{"compound": "bare W(110) slab", "system": "pinacolborane adsorbed, 1.13 nm² supercell", "method": "RPBE//r2SCAN+rVV10", "remark": "not checked against measurements", "molecular E_ads, negative for exothermic adsorption [eV]": -0.39}
{"compound": "dissociative ionization of gaseous Sr(OH) by electron impact yielding Sr⁺ + OH + 2 e⁻", "method": "PBE0-D3(BJ)//ωB97X-D3(BJ)", "remark": "not checked against measurements", "thermodynamic threshold energy at 0 K [eV]": 9.70}